{"formula": "InGa2N3", "sg": "I-4m2", "case": "+2% uniaxial strain along [001], other dimensions held", "xc": "DFT (PBEsol)", "average electron effective mass [m_e]": 0.07}